Simulation summary

Task: estimate the RPBE result for the (011) twin boundary in C54 TiSi2 decorated with N interstitials (0.88 solute atoms per nm², with a the shortest axis and c the longest) (remark: not checked against measurements).
Answer: segregation energy from the same sort of site in bulk TiSi2 (negative if bound) (most stable site) -0.27 eV